{"compound": "Si(100)-(2×1), with one H on each dimer atom versus amorphous SiO2 with 4.1 OH per nm²", "system": "initial uptake of TiBr4 with no inhibitor, precursor at 10 Pa", "method": "transition-state theory on r2SCAN+rVV10 (no better than guessing on published processes)", "remark": "this method missed its lab check on sticking probabilities; first steps on ideal surfaces, not a film's selectivity; one patch of a glass that a learned potential made; the limits are for a further step that takes 1 s or no time; the reference surface relaxed to a lower form; the slab has a lower form; this approach missed its lab check on selectivity; uptake on SiO2 is rough", "decadic logarithm of the rate of uptake on H-terminated Si normalised to that on SiO₂ (lower bound, 250 °C)": -14.5, "decadic logarithm of the rate of uptake on H-terminated Si normalised to that on SiO₂ (lower bound, 400 °C)": -11.2, "decadic logarithm of the rate of uptake on H-terminated Si normalised to that on SiO₂ (lower bound, 550 °C)": -9.1, "upper-bound log10 relative uptake rate on H-passivated Si with respect to SiO₂ at 250 °C": -9.1, "upper-bound log10 relative uptake rate on H-passivated Si with respect to SiO₂ at 400 °C": -7.0, "upper-bound log10 relative uptake rate on H-passivated Si with respect to SiO₂ at 550 °C": -5.6}